Calculated properties

With ωB97X-D3(BJ), we obtain for IrCl(CO)₂ + N₂O → IrOCl(CO)₂ + N₂ (O transfer, gas phase) a transition-state entropy relative to the separated reactants at 298 K and 1 bar for the triplet pathway of -133.1 J/(mol K) and a zero-point correction to the triplet barrier height measured from the separated reactants of -8.8 kJ mol⁻¹. Calculations on the gas-phase oxidative addition of SiH₂Cl₂ to IrH(PF₃)₃ to form IrH(SiH₂Cl)Cl(PF₃)₃ with ωB97X-D3(BJ) yield a singlet TS entropy relative to isolated reactants (T = 298 K, p = 1 bar) of -199.7 J/(mol K) and a change in zero-point energy on going from the free reactants to the singlet transition state of 5.2 kJ mol⁻¹. Calculations on BBr(OCH₃)₂ + CH₃OH → B(OCH₃)₃ + HBr (gas-phase protonolysis) with ωB97X-D3(BJ) yield a singlet TS entropy relative to isolated reactants (T = 298 K, p = 1 bar) of -175.7 J/(mol K) and a change in zero-point energy on going from the free reactants to the singlet transition state of 5.2 kJ mol⁻¹.